Computed values

formula & space group & system & functional & remark & result \\
\hline
Pd$_{3}$Ta$_{2}$ & Fmmm & - & r2SCAN+SOC & - & density of states within about 0.4 eV of the Fermi energy 0.657 states/eV per atom \\
Mg$_{4}$SSe$_{3}$ & Pm$\bar{3}$m & uniaxial [110] strain of +0.8% & DSH & - & calculated band gap 3.03 eV \\
InK$_{2}$Br$_{5}$ & C2 & - & HSEsol & - & calculated minimum direct energy gap 3.954 eV \\
PbCoCu2O4 & P4/mmm & - & r2SCAN meta-GGA & without LO-TO splitting & highest phonon wavenumber at q = 0 (without LO–TO splitting) 562 cm⁻¹ \\